Within transition-state theory on r2SCAN-D4//PBE0-D3(BJ), the gas-phase reaction Si3H8 + NH3 → SiH2(SiH3)(NH2) + SiH4 (remark: not checked against measurements; the barrier from the reactants' complex may be much higher) is found to have a log10 k_eff (s⁻¹) per molecule at 100 Pa co-reactant pressure and 200 °C of -13.4, a log10 k_eff (s⁻¹) per molecule at 100 Pa co-reactant pressure and 300 °C of -10.5 and a log10 k_eff (s⁻¹) per molecule at 100 Pa co-reactant pressure and 400 °C of -8.5.
Within transition-state theory on ωB97M(2)//PBE0-D3(BJ), the gas-phase reaction HfCp(NMe2)3 + NH3 → HfCp(NH2)(NMe2)2 + HNMe2 (remark: not checked against measurements; the barrier from the reactants' complex may be much higher) is found to have a log10 k_eff (s⁻¹) per molecule at 100 Pa co-reactant pressure and 200 °C of -2.4, a log10 k_eff (s⁻¹) per molecule at 100 Pa co-reactant pressure and 300 °C of -1.7 and a log10 k_eff (s⁻¹) per molecule at 100 Pa co-reactant pressure and 400 °C of -1.1.
Within transition-state theory on ωB97M(2)//PBE0-D3(BJ), the gas-phase reaction Cr(acac)3 + H2O → Cr(OH)(acac)2 + Hacac (acac: acetylacetonato) (remark: not checked against measurements; the saddle lies below the separated products; the barrier from the reactants' complex may be much higher) is found to have a log10 k_eff (s⁻¹) per molecule at 100 Pa co-reactant pressure and 200 °C of -7.7, a log10 k_eff (s⁻¹) per molecule at 100 Pa co-reactant pressure and 300 °C of -5.8 and a log10 k_eff (s⁻¹) per molecule at 100 Pa co-reactant pressure and 400 °C of -4.5.
the gas-phase reaction V(OEt)4 + NH3 → V(NH2)(OEt)3 + EtOH was studied in transition-state theory on ωB97M(2)//PBE0-D3(BJ) (remark: not checked against measurements; the barrier from the reactants' complex may be much higher), where its log10 k_eff (s⁻¹) per molecule at 100 Pa co-reactant pressure and 200 °C equals -4.8, its log10 k_eff (s⁻¹) per molecule at 100 Pa co-reactant pressure and 300 °C equals -3.7 and its log10 k_eff (s⁻¹) per molecule at 100 Pa co-reactant pressure and 400 °C equals -2.8.
the gas-phase reaction B(OiPr)3 + NH3 → B(NH2)(OiPr)2 + iPrOH was studied in transition-state theory on ωB97M-V//PBE0-D3(BJ) (remark: not checked against measurements; the barrier from the reactants' complex may be much higher), where its log10 k_eff (s⁻¹) per molecule at 100 Pa co-reactant pressure and 200 °C equals -10.1, its log10 k_eff (s⁻¹) per molecule at 100 Pa co-reactant pressure and 300 °C equals -7.9 and its log10 k_eff (s⁻¹) per molecule at 100 Pa co-reactant pressure and 400 °C equals -6.4.
Within transition-state theory on ωB97M-V//PBE0-D3(BJ), the gas-phase reaction Co(acac)3 + NH3 → Co(NH2)(acac)2 + Hacac (acac: acetylacetonato) (remark: not checked against measurements; the saddle lies below the separated products; a ground state's spin is unsure; the products need a change of spin; a lower saddle may have been missed; the barrier from the reactants' complex may be much higher) is found to have a log10 k_eff (s⁻¹) per molecule at 100 Pa co-reactant pressure and 200 °C of -9.7, a log10 k_eff (s⁻¹) per molecule at 100 Pa co-reactant pressure and 300 °C of -7.4 and a log10 k_eff (s⁻¹) per molecule at 100 Pa co-reactant pressure and 400 °C of -5.8.
Within transition-state theory on ωB97M(2)//PBE0-D3(BJ), the gas-phase reaction AlCp3 + H2O → AlCp2(OH) + CpH (remark: not checked against measurements; the reactants first form a complex; the barrier from the reactants' complex may be much higher) is found to have a log10 k_eff (s⁻¹) per molecule at 100 Pa co-reactant pressure and 200 °C of 4.1, a log10 k_eff (s⁻¹) per molecule at 100 Pa co-reactant pressure and 300 °C of 3.7 and a log10 k_eff (s⁻¹) per molecule at 100 Pa co-reactant pressure and 400 °C of 3.4.
the gas-phase reaction AsF3 + NH3 → AsF2(NH2) + HF was studied in transition-state theory on CCSD(T)//PBE0-D3(BJ) (remark: not checked against measurements; the barrier from the reactants' complex may be much higher), where its log10 k_eff (s⁻¹) per molecule at 100 Pa co-reactant pressure and 200 °C equals -4.1, its log10 k_eff (s⁻¹) per molecule at 100 Pa co-reactant pressure and 300 °C equals -2.9 and its log10 k_eff (s⁻¹) per molecule at 100 Pa co-reactant pressure and 400 °C equals -2.0.
the gas-phase reaction Co(MeCp)(chd) + NH3 → Co(NH2)(chd) + MeCpH (chd: 1,3-cyclohexadiene) was studied in transition-state theory on CCSD(T)//PBE0-D3(BJ) (remark: not checked against measurements; the saddle lies below the separated products; a ground state's spin is unsure; a large T1 diagnostic; the products need a change of spin; the barrier from the reactants' complex may be much higher), where its log10 k_eff (s⁻¹) per molecule at 100 Pa co-reactant pressure and 200 °C equals -20.9, its log10 k_eff (s⁻¹) per molecule at 100 Pa co-reactant pressure and 300 °C equals -16.7 and its log10 k_eff (s⁻¹) per molecule at 100 Pa co-reactant pressure and 400 °C equals -13.7.
the gas-phase reaction SiHCl3 + H2O → SiCl3(OH) + H2 was studied in transition-state theory on CCSD(T)//PBE0-D3(BJ) (remark: not checked against measurements; the barrier from the reactants' complex may be much higher), where its log10 k_eff (s⁻¹) per molecule at 100 Pa co-reactant pressure and 200 °C equals -14.1, its log10 k_eff (s⁻¹) per molecule at 100 Pa co-reactant pressure and 300 °C equals -11.2 and its log10 k_eff (s⁻¹) per molecule at 100 Pa co-reactant pressure and 400 °C equals -9.1.
the gas-phase reaction SiHMe3 + NH3 → SiHMe2(NH2) + CH4 was studied in transition-state theory on r2SCAN-D4//PBE0-D3(BJ) (remark: not checked against measurements; the barrier from the reactants' complex may be much higher), where its log10 k_eff (s⁻¹) per molecule at 100 Pa co-reactant pressure and 200 °C equals -18.9, its log10 k_eff (s⁻¹) per molecule at 100 Pa co-reactant pressure and 300 °C equals -15.1 and its log10 k_eff (s⁻¹) per molecule at 100 Pa co-reactant pressure and 400 °C equals -12.5.
Within transition-state theory on r2SCAN-D4//PBE0-D3(BJ), the gas-phase reaction ReO3Me + H2O → ReO3(OH) + CH4 (remark: not checked against measurements; the barrier from the reactants' complex may be much higher) is found to have a log10 k_eff (s⁻¹) per molecule at 100 Pa co-reactant pressure and 200 °C of -11.2, a log10 k_eff (s⁻¹) per molecule at 100 Pa co-reactant pressure and 300 °C of -8.8 and a log10 k_eff (s⁻¹) per molecule at 100 Pa co-reactant pressure and 400 °C of -7.1.
Within transition-state theory on PBE0-D3(BJ), the gas-phase reaction ZnCp2 + H2O → ZnCp(OH) + CpH (remark: not checked against measurements; the saddle lies below the separated products; the barrier from the reactants' complex may be much higher) is found to have a log10 k_eff (s⁻¹) per molecule at 100 Pa co-reactant pressure and 200 °C of 0.2, a log10 k_eff (s⁻¹) per molecule at 100 Pa co-reactant pressure and 300 °C of 0.5 and a log10 k_eff (s⁻¹) per molecule at 100 Pa co-reactant pressure and 400 °C of 0.7.
Within transition-state theory on r2SCAN-D4//PBE0-D3(BJ), the gas-phase reaction Mn(MeCp)(CO)3 + H2O → Mn(OH)(CO)3 + MeCpH (remark: not checked against measurements; the saddle lies below the separated products; the barrier from the reactants' complex may be much higher) is found to have a log10 k_eff (s⁻¹) per molecule at 100 Pa co-reactant pressure and 200 °C of -16.6, a log10 k_eff (s⁻¹) per molecule at 100 Pa co-reactant pressure and 300 °C of -13.2 and a log10 k_eff (s⁻¹) per molecule at 100 Pa co-reactant pressure and 400 °C of -10.8.
the gas-phase reaction AlBr3 + H2S → AlBr2(SH) + HBr was studied in transition-state theory on ωB97M(2)//ωB97M-V (remark: not checked against measurements; the saddle lies below the separated products; the barrier from the reactants' complex may be much higher), where its log10 k_eff (s⁻¹) per molecule at 100 Pa co-reactant pressure and 200 °C equals 0.0, its log10 k_eff (s⁻¹) per molecule at 100 Pa co-reactant pressure and 300 °C equals 0.5 and its log10 k_eff (s⁻¹) per molecule at 100 Pa co-reactant pressure and 400 °C equals 0.9.
the gas-phase reaction TaMe5 + HF → TaMe4F + CH4 was studied in transition-state theory on r2SCAN-D4//PBE0-D3(BJ) (remark: not checked against measurements; the reactants first form a complex; the barrier from the reactants' complex may be much higher), where its log10 k_eff (s⁻¹) per molecule at 100 Pa co-reactant pressure and 200 °C equals 4.5, its log10 k_eff (s⁻¹) per molecule at 100 Pa co-reactant pressure and 300 °C equals 4.3 and its log10 k_eff (s⁻¹) per molecule at 100 Pa co-reactant pressure and 400 °C equals 4.1.
the gas-phase reaction SiH(NMe2)3 + HF → SiHF(NMe2)2 + HNMe2 was studied in transition-state theory on r2SCAN-D4//PBE0-D3(BJ) (remark: not checked against measurements; the barrier from the reactants' complex may be much higher), where its log10 k_eff (s⁻¹) per molecule at 100 Pa co-reactant pressure and 200 °C equals 2.8, its log10 k_eff (s⁻¹) per molecule at 100 Pa co-reactant pressure and 300 °C equals 2.7 and its log10 k_eff (s⁻¹) per molecule at 100 Pa co-reactant pressure and 400 °C equals 2.6.
Within transition-state theory on r2SCAN-D4//PBE0-D3(BJ), the gas-phase reaction TeEt2 + HF → TeEtF + C2H6 (remark: not checked against measurements; the barrier from the reactants' complex may be much higher) is found to have a log10 k_eff (s⁻¹) per molecule at 100 Pa co-reactant pressure and 200 °C of -17.8, a log10 k_eff (s⁻¹) per molecule at 100 Pa co-reactant pressure and 300 °C of -14.1 and a log10 k_eff (s⁻¹) per molecule at 100 Pa co-reactant pressure and 400 °C of -11.5.
the gas-phase reaction SiH3(NSi2H6) + NH3 → SiH2(NH2)(NSi2H6) + H2 (NSi2H6: disilylamido) was studied in transition-state theory on r2SCAN-D4//PBE0-D3(BJ) (remark: not checked against measurements; the barrier from the reactants' complex may be much higher), where its log10 k_eff (s⁻¹) per molecule at 100 Pa co-reactant pressure and 200 °C equals -11.9, its log10 k_eff (s⁻¹) per molecule at 100 Pa co-reactant pressure and 300 °C equals -9.4 and its log10 k_eff (s⁻¹) per molecule at 100 Pa co-reactant pressure and 400 °C equals -7.7.
the gas-phase reaction SiHMe3 + NH3 → SiMe3(NH2) + H2 was studied in transition-state theory on PBE0-D3(BJ) (remark: not checked against measurements; the barrier from the reactants' complex may be much higher), where its log10 k_eff (s⁻¹) per molecule at 100 Pa co-reactant pressure and 200 °C equals -15.4, its log10 k_eff (s⁻¹) per molecule at 100 Pa co-reactant pressure and 300 °C equals -12.2 and its log10 k_eff (s⁻¹) per molecule at 100 Pa co-reactant pressure and 400 °C equals -10.0.
the gas-phase reaction AsF3 + H2O → AsF2(OH) + HF was studied in transition-state theory on ωB97M(2)//PBE0-D3(BJ) (remark: not checked against measurements; the barrier from the reactants' complex may be much higher), where its log10 k_eff (s⁻¹) per molecule at 100 Pa co-reactant pressure and 200 °C equals -6.1, its log10 k_eff (s⁻¹) per molecule at 100 Pa co-reactant pressure and 300 °C equals -4.5 and its log10 k_eff (s⁻¹) per molecule at 100 Pa co-reactant pressure and 400 °C equals -3.4.
Within transition-state theory on ωB97M-V//PBE0-D3(BJ), the gas-phase reaction AlMeCl2 + H2O → AlCl2(OH) + CH4 (remark: not checked against measurements; the reactants first form a complex; the barrier from the reactants' complex may be much higher) is found to have a log10 k_eff (s⁻¹) per molecule at 100 Pa co-reactant pressure and 200 °C of 3.2, a log10 k_eff (s⁻¹) per molecule at 100 Pa co-reactant pressure and 300 °C of 3.1 and a log10 k_eff (s⁻¹) per molecule at 100 Pa co-reactant pressure and 400 °C of 3.1.
the gas-phase reaction GeCl4 + H2O → GeCl3(OH) + HCl was studied in transition-state theory on ωB97M-V//PBE0-D3(BJ) (remark: not checked against measurements; the barrier from the reactants' complex may be much higher), where its log10 k_eff (s⁻¹) per molecule at 100 Pa co-reactant pressure and 200 °C equals -7.2, its log10 k_eff (s⁻¹) per molecule at 100 Pa co-reactant pressure and 300 °C equals -5.4 and its log10 k_eff (s⁻¹) per molecule at 100 Pa co-reactant pressure and 400 °C equals -4.1.
the gas-phase reaction SiMe2(NMe2)2 + HF → SiMeF(NMe2)2 + CH4 was studied in transition-state theory on r2SCAN-D4//PBE0-D3(BJ) (remark: not checked against measurements; the barrier from the reactants' complex may be much higher), where its log10 k_eff (s⁻¹) per molecule at 100 Pa co-reactant pressure and 200 °C equals -10.8, its log10 k_eff (s⁻¹) per molecule at 100 Pa co-reactant pressure and 300 °C equals -8.5 and its log10 k_eff (s⁻¹) per molecule at 100 Pa co-reactant pressure and 400 °C equals -6.9.
the gas-phase reaction MoCp(allyl)(CO)2 + H2 → MoCpH(CO)2 + propene was studied in transition-state theory on r2SCAN-D4//PBE0-D3(BJ) (remark: not checked against measurements; oxidative addition wasn't searched), where its log10 k_eff (s⁻¹) per molecule at 100 Pa co-reactant pressure and 200 °C equals -17.4, its log10 k_eff (s⁻¹) per molecule at 100 Pa co-reactant pressure and 300 °C equals -13.7 and its log10 k_eff (s⁻¹) per molecule at 100 Pa co-reactant pressure and 400 °C equals -11.0.
the gas-phase reaction WBr4 + H2 → WHBr3 + HBr was studied in transition-state theory on r2SCAN-D4//ωB97M-V (remark: not checked against measurements; the saddle lies below the separated products; oxidative addition wasn't searched), where its log10 k_eff (s⁻¹) per molecule at 100 Pa co-reactant pressure and 200 °C equals -7.0, its log10 k_eff (s⁻¹) per molecule at 100 Pa co-reactant pressure and 300 °C equals -4.9 and its log10 k_eff (s⁻¹) per molecule at 100 Pa co-reactant pressure and 400 °C equals -3.4.
the gas-phase reaction TiCp(OMe)3 + HF → TiCpF(OMe)2 + MeOH was studied in transition-state theory on r2SCAN-D4//PBE0-D3(BJ) (remark: not checked against measurements; the reactants first form a complex; the barrier from the reactants' complex may be much higher), where its log10 k_eff (s⁻¹) per molecule at 100 Pa co-reactant pressure and 200 °C equals 4.3, its log10 k_eff (s⁻¹) per molecule at 100 Pa co-reactant pressure and 300 °C equals 3.9 and its log10 k_eff (s⁻¹) per molecule at 100 Pa co-reactant pressure and 400 °C equals 3.6.
the gas-phase reaction MoCpMe(CO)3 + NH3 → MoMe(NH2)(CO)3 + CpH was studied in transition-state theory on ωB97M(2)//PBE0-D3(BJ) (remark: not checked against measurements; the saddle lies below the separated products; the barrier from the reactants' complex may be much higher), where its log10 k_eff (s⁻¹) per molecule at 100 Pa co-reactant pressure and 200 °C equals -23.2, its log10 k_eff (s⁻¹) per molecule at 100 Pa co-reactant pressure and 300 °C equals -18.6 and its log10 k_eff (s⁻¹) per molecule at 100 Pa co-reactant pressure and 400 °C equals -15.4.
the gas-phase reaction POCl3 + NH3 → POCl2(NH2) + HCl was studied in transition-state theory on PBE0-D3(BJ) (remark: not checked against measurements; the barrier from the reactants' complex may be much higher), where its log10 k_eff (s⁻¹) per molecule at 100 Pa co-reactant pressure and 200 °C equals -7.5, its log10 k_eff (s⁻¹) per molecule at 100 Pa co-reactant pressure and 300 °C equals -5.7 and its log10 k_eff (s⁻¹) per molecule at 100 Pa co-reactant pressure and 400 °C equals -4.5.
the gas-phase reaction HfH4 + NH3 → HfH3(NH2) + H2 was studied in transition-state theory on PBE0-D3(BJ) (remark: not checked against measurements; the reactants first form a complex; the barrier from the reactants' complex may be much higher), where its log10 k_eff (s⁻¹) per molecule at 100 Pa co-reactant pressure and 300 °C equals 6.9 and its log10 k_eff (s⁻¹) per molecule at 100 Pa co-reactant pressure and 400 °C equals 6.5.
the gas-phase reaction SiH2Cl2 + H2O → SiH2Cl(OH) + HCl was studied in transition-state theory on CCSD(T)//PBE0-D3(BJ) (remark: not checked against measurements; the barrier from the reactants' complex may be much higher), where its log10 k_eff (s⁻¹) per molecule at 100 Pa co-reactant pressure and 200 °C equals -4.8, its log10 k_eff (s⁻¹) per molecule at 100 Pa co-reactant pressure and 300 °C equals -3.5 and its log10 k_eff (s⁻¹) per molecule at 100 Pa co-reactant pressure and 400 °C equals -2.6.
Within transition-state theory on ωB97M(2)//PBE0-D3(BJ), the gas-phase reaction Sn(OiPr)4 + H2S → Sn(OiPr)3(SH) + iPrOH (remark: not checked against measurements; the barrier from the reactants' complex may be much higher) is found to have a log10 k_eff (s⁻¹) per molecule at 100 Pa co-reactant pressure and 200 °C of 2.0, a log10 k_eff (s⁻¹) per molecule at 100 Pa co-reactant pressure and 300 °C of 2.1 and a log10 k_eff (s⁻¹) per molecule at 100 Pa co-reactant pressure and 400 °C of 2.3.